Calculated properties

Calculations on the reaction chd* → cyclo[CH2CHCHCHCHCH]* + H* on Rh(111) precovered with 1.9 (Cp) per nm² (1.57 nm² cell, chd: 1,3-cyclohexadiene) with harmonic transition-state theory on r²SCAN+rVV10//rev-vdW-DF2 (remark: the same calculation in rev-vdW-DF2 missed its lab check on clean surfaces' barriers; the slab's lower magnetic state isn't used; may be too fast, as any rise to the separated fragments isn't counted) yield a log10 kf(200 °C) in s⁻¹ of 10.4, a log10 kf(300 °C) in s⁻¹ of 10.8 and a log10 kf(400 °C) in s⁻¹ of 11.2.
With harmonic transition-state theory on optB88-vdW//rev-vdW-DF2, we obtain for the dissociation of adsorbed CH3OH into adsorbed CH3O and H on Ir(211) with 1.6 preadsorbed Cp ligands per nm² (supercell area of 1.82 nm²) (remark: the same calculation in rev-vdW-DF2 missed its lab check on clean surfaces' barriers) a log10 kf(200 °C) in s⁻¹ of 9.2, a log10 kf(300 °C) in s⁻¹ of 9.9, a log10 kf(400 °C) in s⁻¹ of 10.3 and a log10 of the reverse rate constant in s⁻¹ at 300 °C, per site at unit coverages of 2.8.
With harmonic transition-state theory on r²SCAN+rVV10//rev-vdW-DF2, we obtain for CC(O)O* dissociation into CO2* and C* on Ru(10-15) with 14.8 preadsorbed O atoms per nm² (supercell area of 1.35 nm²) (remark: the same calculation in rev-vdW-DF2 missed its lab check on clean surfaces' barriers; the layer rearranges into a higher form than its reference, and a lower one may exist; the search may have missed a lower arrangement of the layer) a log10 kf(200 °C) in s⁻¹ of 7.8, a log10 kf(300 °C) in s⁻¹ of 8.9 and a log10 kf(400 °C) in s⁻¹ of 9.7.